With CCSD(T)//PBE0-D3(BJ), we obtain for the gas-phase reaction Ge(OEt)4 + NH3 → Ge(NH2)(OEt)3 + EtOH (remark: not checked against measurements; the barrier from the reactants' complex may be much higher) an activation enthalpy at 298 K (one step, from separated reactants) of 77.5 kJ/mol. Calculations on the gas-phase reaction Bi(OMe)3 → BiH(OMe)2 + HCHO with r2SCAN-D4//PBE0-D3(BJ) (remark: not checked against measurements) yield an activation enthalpy at 298 K (one step) of 154.2 kJ/mol. Calculations on the gas-phase reaction Al(N(CH3)2)2(MeCp) → AlH(N(CH3)2)(MeCp) + CH3NCH2 with rev-vdW-DF2//PBE0-D3(BJ) (remark: the same calculation in ωB97M-V missed its lab check on main-group barriers) yield an activation enthalpy at 298 K (one step) of 148.1 kJ/mol. With ωB97M-V//ωB97X-D3(BJ), we obtain for the gas-phase protolysis WH2Cp2 + CH3OH → WH(CH3O)Cp2 + H2 (remark: this method missed its lab check on activation energies) an activation enthalpy at 298 K (from separated reactants, singlet path) of 226.8 kJ/mol. Calculations on the gas-phase reaction Si(CH3)3(OCH(CH2N(CH3)2)(CH3)) → CH3N(CH3)CH2C(CH3)O + SiH(CH3)3 with r2SCAN+rVV10//PBE0-D3(BJ) (remark: the same calculation in ωB97M-V missed its lab check on main-group barriers) yield an activation enthalpy at 298 K (one step) of 271.0 kJ/mol. With r2SCAN-D4//PBE0-D3(BJ), we obtain for the gas-phase reaction AlCl2(OMe) → AlHCl2 + HCHO (remark: not checked against measurements; the saddle lies below the separated products) an activation enthalpy at 298 K (one step) of 173.8 kJ/mol. With ωB97M-V//PBE0-D3(BJ), we obtain for the gas-phase reaction Ir(iPr-amd)(cod) + NH3 → Ir(NH2)(cod) + HiPr-amd (cod: 1,5-cyclooctadiene, iPr-amd: N,N'-diisopropylacetamidinato) (remark: not checked against measurements; the saddle lies below the separated products; the barrier from the reactants' complex may be much higher) an activation enthalpy at 298 K (one step, from separated reactants) of 11.5 kJ/mol, a Gibbs energy of activation at 298 K and 1 bar (one step, from separated reactants) of 61 kJ/mol, a Gibbs energy of activation at 500 K and 1 bar (one step, from separated reactants) of 94 kJ/mol and a Gibbs energy of activation at 700 K and 1 bar (one step, from separated reactants) of 127 kJ/mol. With CCSD(T)//PBE0-D3(BJ), we obtain for the gas-phase reaction TaCl4(OEt) → TaCl4(OH) + C2H4 (remark: not checked against measurements) an activation enthalpy at 298 K (one step) of 195.0 kJ/mol. Calculations on the gas-phase reaction IrCp(C2H4)2 + NH3 → Ir(NH2)(C2H4)2 + CpH with PBE0-D3(BJ) (remark: not checked against measurements; the saddle lies below the separated products; the barrier from the reactants' complex may be much higher) yield an activation enthalpy at 298 K (one step, from separated reactants) of 143.2 kJ/mol and an activation entropy at 298 K and 1 bar (one step, from separated reactants) of -169 J/(mol K). Calculations on the gas-phase reaction Al(C2H5)2(acac) → AlH(C2H5)(acac) + C2H4 (acac: acetylacetonate) with rev-vdW-DF2//PBE0-D3(BJ) (remark: the same calculation in ωB97M-V missed its lab check on main-group barriers) yield an activation enthalpy at 298 K (one step) of 199.8 kJ/mol. Calculations on the gas-phase oxidative-addition pathway from Ru(CO)3 + NH3 to RuH(NH2)(CO)3 with CCSD(T)//ωB97X-D3(BJ) (remark: the same calculation in ωB97M-V missed its lab check on activation energies; its basis overbinds saddles with such heavy atoms, so the barrier is probably too low) yield an activation enthalpy at 298 K (from separated reactants, singlet path) of -39.6 kJ/mol. With r2SCAN-D4//ωB97X-D3(BJ), we obtain for the addition reaction WOCl4 + SiH4 → W(SiH3)(OH)Cl4 in the gas phase (remark: not checked against measurements) an activation enthalpy at 298 K (from separated reactants, singlet path) of 188.3 kJ/mol. Calculations on the gas-phase reaction CH3C(O)OH + cyclo[CH2SiH2CH2SiH2] → CH3SiH2CH2SiH2OC(CH3)O (second reactant: a molecular model of a carbosilane ring of two Si; surface modeled: a low-k organosilicate) with PBE0-D3(BJ)//ωB97X-D3(BJ) (remark: not checked against measurements) yield an activation enthalpy at 298 K (from separated reactants, singlet path) of 87.0 kJ/mol. Calculations on the gas-phase reaction GaH2(vinyl) → GaH3 + C2H2 with CCSD(T)//PBE0-D3(BJ) (remark: not checked against measurements) yield an activation enthalpy at 298 K (one step) of 203.9 kJ/mol. Calculations on the gas-phase reaction HfCp(NMe2)3 + NH3 → Hf(NH2)(NMe2)3 + CpH with ωB97M(2)//PBE0-D3(BJ) (remark: not checked against measurements; the barrier from the reactants' complex may be much higher) yield an activation enthalpy at 298 K (one step, from separated reactants) of 136.1 kJ/mol. Calculations on the gas-phase reaction GeMe3(NEt2) → GeMe3(NHEt) + C2H4 with ωB97M(2)//PBE0-D3(BJ) (remark: not checked against measurements) yield an activation enthalpy at 298 K (one step) of 259.5 kJ/mol.